Q: What does r2SCAN give for WZrTa2Ge2 (space group #107)?
A: The minimum optical phonon frequency ω_min at the Γ point (imaginary modes negative) is 75.65 cm-1.

Task: estimate the PET-OMAD-S (machine-learned potential) result for ordered CdS0.2Se0.8 (space group #160).
Answer: Voigt–Reuss–Hill shear modulus 14.81 GPa, E_Hill 40.62 GPa, elastic constant C11 77.18 GPa, elastic constant C12 42.51 GPa, elastic constant C13 37.77 GPa and elastic constant C33 82.84 GPa

Task: estimate the MACE-MPA-0 (machine-learned potential) result for Cd2HgZnS4 (space group #25).
Answer: Voigt–Reuss–Hill shear modulus 17.87 GPa, E_Hill 48.24 GPa, maximum zone-centre vibrational frequency of the computational cell 283.9 cm-1, Poisson's ratio (Voigt–Reuss–Hill average) 0.350, polycrystalline P-wave velocity 3.863 km s⁻¹ and transverse elastic wave velocity in the polycrystal 1.858 km s⁻¹

Q: What does r2SCAN give for MoTiSiGe3 (space group #5) ((010) plane strained biaxially by -2.25%, remaining dimensions unchanged)?
A: The average nearest-neighbor distance is 2.505 Å, the smallest first-neighbour distance of silicon is 2.476 Å and the longest Si bond length in the first coordination shell is 3.296 Å.

Task: estimate the HISS+SOC result for ZrGeO4 (space group #31).
Answer: calculated VBM–CBM gap 4.78 eV

Q: What does r2SCAN+SOC give for TiNb2Ga (space group #123) (remark: doubtful)?
A: The average electron speed at the Fermi level is 2.803 10⁵ m/s.

Task: estimate the r2SCAN result for Rb2NaLuF6 (space group #87).
Answer: a-axis length 6.188 Å, c-axis lattice parameter 8.769 Å, D_calc 4.776 g cm⁻³ and average nearest-neighbor distance 2.314 Å

Task: estimate the PBEsol result for In6N2P3As (space group #156).
Answer: elastic constant C44 27.39 GPa, Poisson's ratio (Voigt–Reuss–Hill average) 0.322, H_V (empirical estimate) 4.526 GPa, polycrystalline P-wave velocity 4.558 km s⁻¹, transverse elastic wave velocity in the polycrystal 2.334 km s⁻¹ and θ_D from elastic constants 276.8 K